Formula; Space group; Case; Method; Remark; Result
Te4 Zr1; P4/mcc, #124; (110) surface plane; BEEF-vdW, on RPBE's structures; relaxed again to a volume 8% larger than its try's; "ΔE_ads of H* (DFT, BEEF-vdW) 0.76 eV; ΔE_ads of S* (DFT, BEEF-vdW) 0.59 eV; hydrogen adsorption energy minus sulfur adsorption energy with the BEEF-vdW functional 0.16 eV"
Ca2 Mo1 O5; C2, #5; -; r²SCAN; -; V/N 15.0 Å^3/atom
Mg3 O2 Sc9; P-3m1, #164; -; r²SCAN; -; V/N 19.8 Å^3/atom
Ag3 Al2 In1 Te6; I-4, #82; -; HSE06+D3; -; calculated band gap 1.84 eV
Ga1 O3 Si1; I41/a, #88; -; r²SCAN; -; calculated band gap 3.71 eV
Mg15 S8 Sn1 Te8; C2, #5; -; HSEsol; -; formation enthalpy -1.19 eV/atom
LaGeBO5; P31; -; the study of doping limits (r²SCAN, against HSE06's band edges); -; "n-type doping limit below the conduction band minimum 1.91 eV; E_F − E_V at the p-type doping limit 1.38 eV"
Sb4Se3S3; P21/m; -; r²SCAN+rVV10; -; V/N 26.4 Å^3/atom
Mg1 Se3 Zn2; Cc, #9; against: ZnSe; G0W0@r²SCAN; -; calculated G0W0 band gap 3.32 eV
wolframite-type ScTaO4; -; (010) surface plane; band alignment (HSE06, as a correction to r²SCAN); -; "conduction-band discontinuity ΔE_C relative to cubic SiC at the HSE06 level 2.05 eV; E_v(cubic SiC) − E_v at the HSE06 level 1.54 eV; HSE06 limiting barrier height for carriers from cubic SiC at the most stable facet 1.54 eV"
Zr2B; R-3m; (0001) surface; the study of adsorption in HSE06+D4 (starting from r²SCAN's structures); -; energy of adsorption of oxygen from D4-corrected HSE06 -3.58 eV
In16 Pr1 S48 Sc15; P1, #1; -; HSE06+D3; -; formation enthalpy -1.42 eV/atom
Cu3 Ga3 Se2 Te4; C2, #5; gold at the copper position; the study of a defect (r²SCAN+rVV10, against HSE06's band edges); -; mid-gap defect formation energy in the most favourable chemical-potential limit 0.36 eV
Be1 N4 Si2 Zn1; I-4, #82; (101) surface plane; r²SCAN; may be polar; surface energy σ 3.00 J/m²
delta-LiAlO2; -; -; HSE06; -; calculated direct band gap 8.33 eV
Sr3SmRhO6; R-3c; -; r²SCAN; -; high-frequency dielectric constant ε_∞ (r2SCAN) 4.51